Computed values

* HF-mediated Si–Sn bond scission in the SiGeSn model cluster SiF₃-SnH₃ in water, 3 additional explicit H₂O, etchant at 1 mol L⁻¹, associative reaction path: ωB97M-V/C-PCM//B3LYP-D4 (remark: this method missed its lab check) ΔG(separated reactants → reactant complex) at 25 °C 28.1 kJ/mol, Gibbs activation energy ΔG‡ of TS1 measured from the separate reactants (2 H transfers with formation of the Si-F bond, 25 °C) 43.5 kJ/mol, Gibbs free energy of the first intermediate (adduct) relative to the separated reactants at 25 °C 22.6 kJ/mol, Gibbs free energy change ΔG on going from the separated reactants to the second TS (Si–Sn scission) at 25 °C 66.5 kJ/mol, free energy of intermediate 2, with the bond cleaved and a new group on the centre, relative to the isolated reactants at 25 °C 54.7 kJ/mol, free energy of the third intermediate, with the bond cleaved and a new group attached to the centre, with respect to the isolated reactants at 25 °C 58.7 kJ/mol
* B1 MgO, B_Mg center, charge -1, atom: O with 1 B at 1.36 Å and 5 Mg at 2.20 to 2.23 Å, 1.4 Å from the defect: PBEsol ΔSCF on r²SCAN geometries (remark: such values missed their lab check) O 1s binding energy shift with respect to the pristine bulk 1.71 eV